VASP (PBEsol) predicts that TaMo (B2) (Mo richness: 0.95) has an averaged surface energy of 3.05 J m-2, a percentage of {100} facets of 13.2 %, a fraction of the surface made up of the dominant crystal faces of 64.4 % and a spread in work function of 309 meV.
DFT-PBE predicts that AgMg (B2) at Mg richness 0.5 has an averaged surface energy of 0.845 J m-2.
VASP (PBEsol) predicts that NbMo (B2) (Mo richness: 0) has an averaged surface energy of 2.38 J m-2, a spread in work function of 234 meV and an average surface stress τ_avg of 2.08 N/m.
Our DFT code (PBE, five facets) predicts that L1_2-ordered Ir3Ta with Ta richness of 0.59 has an averaged surface energy of 2.88 J m-2, a percentage of {100} facets of 12.8 %, a fraction of the surface made up of the dominant crystal faces of 56.1 % and a spread in work function of 471 meV.
Quantum ESPRESSO (PBE, unrelaxed) predicts that ZrN (B1) (N richness: 0.5) has an averaged surface energy of 1.65 J m-2, a percentage of {100} facets of 100 % and an averaged work function of 2.54 eV.
VASP (PBEsol) predicts that Cu3Pt (L12) at Pt richness 0.8 has an averaged surface energy of 1.79 J m-2 and an average surface stress τ_avg of 1.78 N/m.